Calculated properties

formula & space group & case & method & result \\
\hline
BeCdHgS$_{3}$ & #156 & - & M06-2X & computed direct band gap 4.280 eV \\
YAuSTe & #166 & - & hybrid DFT (HSE06) & computed direct band gap 0.588 eV \\
Ac$_{2}$SeTeH$_{2}$ & #164 & lattice fixed to that of Ac$_{2}$SeTeF$_{2}$ & M06-SX & computed direct band gap 3.024 eV \\
HfS2 & Pnma & - & hybrid DFT (HSE06) & computed direct band gap 1.249 eV \\
Cs$_{2}$K$_{2}$HfS$_{4}$ & #21 & - & hybrid DFT (HSE06) & computed direct band gap 3.553 eV \\
Zn4S2SeTe & Pm & - & DFT (r2SCAN) & computed direct band gap 1.195 eV \\
gold(III) chloride & #14 & under uniaxial strain of -1.5% in the [100] direction & HSE06+D3 & computed direct band gap 2.698 eV; total energy per atom referenced to zero strain 0.397 meV atom⁻¹; uniaxial stress σ (positive in tension) -0.190 GPa \\
C$_{12}$H$_{10}$I$_{2}$CdN$_{2}$O$_{4}$ & #2 & - & r2SCAN+D3(BJ) & computed direct band gap 1.873 eV \\
InGa$_{7}$Se$_{7}$S & #156 & +3% biaxial strain parallel to (0001), zero out-of-plane strain & PBEsol+D3(BJ) & computed direct band gap 0.377 eV \\
Cd2Al2SiGeO8F2 & C2 & -0.8% uniaxial strain along [010] & hybrid DFT (HSE06) & computed direct band gap 4.472 eV; total energy per atom referenced to zero strain 0.542 meV atom⁻¹; uniaxial stress σ (positive in tension) -1.987 GPa \\
C$_{4}$Cl$_{6}$ & #12 & under 3 GPa pressure & DD-RSH-CAM & computed direct band gap 7.441 eV \\
Al$_{4}$InP$_{2}$Sb$_{3}$ & #44 & uniaxial strain ∥ [001]: +1.5%, transverse dimensions constant & hybrid DFT (HSE06) & computed direct band gap 1.379 eV; total energy per atom referenced to zero strain 1.803 meV atom⁻¹; uniaxial stress σ (positive in tension) 1.432 GPa \\
Cs$_{4}$HgP$_{2}$ & #166 & - & MS2 & computed direct band gap 1.405 eV \\
Lu$_{2}$Pb$_{2}$O$_{7}$ & #227 & under 4 GPa pressure & hybrid DFT (HSE06) & computed direct band gap 2.314 eV \\
Mg$_{7}$S$_{5}$Se$_{2}$ & #166 & biaxial ε$_{∥}$ = -0.8%, (0001) plane & TASK & computed direct band gap 5.034 eV \\
NaCdCl$_{3}$ & #148 & lattice fixed to that of NaCdBr$_{3}$ & DD-PBE0 & computed direct band gap 6.399 eV \\